crystal; symmetry; system; functional; remark; result; observed
AgCuHgI4; P222, #16; biaxial ε∥ = +2.4%, (100) plane; PBE+D3; -; lowest optical phonon at the zone centre (negative if imaginary) -72.06 cm⁻¹; -
hcp iridium; P6_3/mmc, #194; biaxial ε∥ = +1%, (0001) plane; DFT (r2SCAN); -; lowest optical phonon at the zone centre (negative if imaginary) 122.7 cm⁻¹; -
CsAu3O2; P-3m1, #164; -; PBEsol+U; doubtful: it relaxed to a cell whose proportions differ from the given one's by over 8%; lowest optical phonon at the zone centre (negative if imaginary) 43.20 cm⁻¹; -
ZnCu2; I4/mmm, #139; under biaxial strain of +2% in the (001) plane, other dimensions fixed; DFT (PBE); -; lowest optical phonon at the zone centre (negative if imaginary) 159.6 cm⁻¹; -
CuAu-I ordered InGaAs2; P-4m2, #115; -; DFT (PBE); -; lowest optical phonon at the zone centre (negative if imaginary) 59.64 cm⁻¹; -
MgVPBr; Pmm2; -; MACE-MPA-0 (machine-learned potential); -; lowest optical phonon at the zone centre (negative if imaginary) -75.44 cm⁻¹; -
cubic indium mononitride; -; biaxial ε∥ = -3%, (001) plane; DFT (r2SCAN); -; lowest optical phonon at the zone centre (negative if imaginary) 460.3 cm⁻¹; -
Ta4Nb2N3; Cm; -; PET-OMat-S (machine-learned potential); -; lowest optical phonon at the zone centre (negative if imaginary) 109.6 cm⁻¹; -
LiGaF4; P-43m, #215; -; PET-MAD-S 1.6 (machine-learned potential); -; lowest optical phonon at the zone centre (negative if imaginary) 138.8 cm⁻¹; -
SrAlGe; P-6m2, #187; -; MACE-MPA-0 (machine-learned potential); -; lowest optical phonon at the zone centre (negative if imaginary) -30.21 cm⁻¹; -
Cd2ZnS2Se; I-4m2, #119; -; Stillinger-Weber (force field); -; lowest optical phonon at the zone centre (negative if imaginary) 86.83 cm⁻¹; -
zinc thioindate; -; free-standing 2D crystal, in-plane strain: +2.4%, biaxial; PBE+D4; -; lowest optical phonon at the zone centre (negative if imaginary) 25.42 cm⁻¹; -
Ba2NbTiO6; P4/mmm; -; MACE-MPA-0 (machine-learned potential); -; lowest optical phonon at the zone centre (negative if imaginary) -99.04 cm⁻¹; -
CuAl; P-6m2, #187; uniaxially strained by -1.5% along [0001]; DFT (PBE); -; lowest optical phonon at the zone centre (negative if imaginary) 179.4 cm⁻¹; -
LaBiFe2O6; R32, #155; -; MACE-MPA-0 (machine-learned potential); -; lowest optical phonon at the zone centre (negative if imaginary) -110.6 cm⁻¹; -
HfSiO4; P-6m2; +1% biaxial strain in the (10-10) plane; DFT (r2SCAN); -; "lowest optical phonon at the zone centre (negative if imaginary) 20.15 cm⁻¹; mean electronic relative permittivity 2.162; long-wavelength refractive index (mean over directions) 1.470"; unstrained HfSiO4 (phase not stated): electronic permittivity 3.8
moly disulfide; -; free-standing 2D crystal, in-plane strain: +3.6%, biaxial; non-SCC DFTB+LJ (tight binding); -; lowest optical phonon at the zone centre (negative if imaginary) 475.7 cm⁻¹; -
KAgBr2; P-3m1; -; PET-MAD-S 1.6 (machine-learned potential); -; lowest optical phonon at the zone centre (negative if imaginary) 55.38 cm⁻¹; -
zinc monoxide; P4/nmm, #129; -; PBE+D3(BJ); -; lowest optical phonon at the zone centre (negative if imaginary) -199.5 cm⁻¹; -
1T-stannic selenide; -; pressure: 4 GPa; PET-OMat-S+D3(BJ) (machine-learned potential); -; lowest optical phonon at the zone centre (negative if imaginary) 149.3 cm⁻¹; -
zirconium(IV) telluride; P-3m1, #164; biaxial ε∥ = +0.75%, (0001) plane; PBE+D3(BJ); -; lowest optical phonon at the zone centre (negative if imaginary) 100.8 cm⁻¹; -
Al4PAs2Sb; Pm; -1.5% biaxial strain in the (010) plane; PET-OMAD-S (machine-learned potential); -; lowest optical phonon at the zone centre (negative if imaginary) 51.92 cm⁻¹; -
NbReS4; -; sheet; MACE-MPA-0 (machine-learned potential); -; lowest optical phonon at the zone centre (negative if imaginary) 109.8 cm⁻¹; -
CoPd2NiGe4; Pm, #6; -; MACE-MPA-0 (machine-learned potential); -; lowest optical phonon at the zone centre (negative if imaginary) 79.62 cm⁻¹; -